{"formula": "B3 Co2 Ni1 Ta1 W2", "sg": "Pnma", "case": "(111)-oriented surface, no spin", "xc": "r²SCAN", "surface energy [J/m²]": 3.80}
{"formula": "Hf2 Sb1", "sg": "Pnnm", "case": "(100)-oriented surface", "xc": "r²SCAN", "surface energy [J/m²]": 1.43}
{"formula": "Sc6RuTe2", "sg": "P-62m", "case": "(11-20) surface", "xc": "LDA", "surface energy [J/m²]": 1.11}
{"formula": "WRh3", "sg": "P63/mmc", "case": "(30-31) surface", "xc": "r²SCAN", "surface energy [J/m²]": 2.82}